compound & case & functional & q_Hirshfeld(In) [e] & q_Hirshfeld per Cl atom [e] & Hirshfeld charge on the trimethylamine ligand [e] & net Hirshfeld spin population at the In site & Hirshfeld spin population on each Cl atom & Hirshfeld spin population on the trimethylamine ligand \\
\hline
gaseous InCl2(NMe3) & name: dichloro(trimethylamine)indium & ωB97X-D3(BJ) & 0.37 & -0.32 & 0.27 & 0.69 & 0.11 & 0.09 \\